r²SCAN on r²SCAN+rVV10 geometries run on free-standing HfO2 slab (parent phase: tetragonal P42/nmc, orientation: (001), cation layers: 6), HF adsorbed on both surfaces at 2 per 25 Å² each, indexed to lattice parameters 3.6, 3.6 and 5.2 Å (remark: not checked against measurements) finished: ΔE_bulk of the parent phase relative to the m-phase (P21/c) = 147.5 meV per cation
one-shot HSE06 on r²SCAN+rVV10 orbitals and geometries run on free-standing Hf0.5Zr0.5O2 slab (parent phase: tetragonal P42/nmc, orientation: (110), cation layers: 6), 1 H2O adsorbed on each side of the slab per 26 Å² cell, Hf and Zr on alternating planes, indexed to a 3.6 × 3.6 × 5.2 Å bulk cell (remark: not checked against measurements) finished: ΔE_bulk of the parent phase relative to the m-phase (P21/c) = 125.9 meV per cation
PBEsol on r²SCAN+rVV10 geometries run on free-standing ZrO2 slab (parent phase: tetragonal P42/nmc, orientation: (001), cation layers: 6), H2O adsorbed on both surfaces at 4 per 26 Å² each, indexed to lattice parameters 3.6, 3.6 and 5.2 Å (remark: not checked against measurements) finished: ΔE_bulk of the parent phase relative to the m-phase (P21/c) = 78.7 meV per cation